Calculations on Bi₂OS₂ (space group #129) (-1.5% equibiaxial strain in (110)) with rVV10 yield a mean atomic volume of 22.2 Å³ per atom. With r2SCAN+rVV10, we obtain for ordered Ba₀.₅Sr₀.₅Ge₂P₂ (space group #10) a mean atomic volume of 22.6 Å³ per atom. Calculations on FeIr7 (space group Fm-3m) (at 10 GPa) with AM05 (remark: not the ground state) yield a mean atomic volume of 13.3 Å³ per atom. Calculations on SnFe₃Ge₂ (space group #191) with HSE06 yield a mean atomic volume of 16.7 Å³ per atom. Calculations on Y3LuB4 (space group Cm) with SG4 yield a mean atomic volume of 17.4 Å³ per atom. With HSE06, we obtain for BaAu₂AgZn₂ (space group #12) a mean atomic volume of 22.6 Å³ per atom. With PBEsol, we obtain for Nb₃Cu (space group #223) a mean atomic volume of 16.2 Å³ per atom. Calculations on Ta₂NbIr (space group #40) with r2SCAN+D3(BJ)-ATM yield a mean atomic volume of 16.9 Å³ per atom. Calculations on YPt2Pd (space group P4/mmm) with PBEsol yield a mean atomic volume of 16.7 Å³ per atom. Calculations on AuGeAs2 (space group C2/m) (-0.75% biaxial strain in the (010) plane) with HSE06 yield a mean atomic volume of 20.0 Å³ per atom. With PBEsol, we obtain for LiMgTlO₃ (space group #44) a mean atomic volume of 11.1 Å³ per atom. Calculations on Fe6AlGaSi4 (space group I4/mmm) (-1.5% uniaxial strain along [001]) with r2SCAN yield a mean atomic volume of 10.5 Å³ per atom. Calculations on NbCuNi₆ (space group #65) (at 8 GPa) with PBEsol yield a mean atomic volume of 10.9 Å³ per atom. Calculations on KLiMgSe2 (space group I-4m2) with TM yield a mean atomic volume of 24.2 Å³ per atom. With SevenNet-l3i5 (machine-learned potential), we obtain for ordered Mg₀.₂Zn₀.₈O (space group #87) a mean atomic volume of 10.1 Å³ per atom. With r2SCAN, we obtain for MgAg₂Al₂ (space group #12) a mean atomic volume of 17.4 Å³ per atom.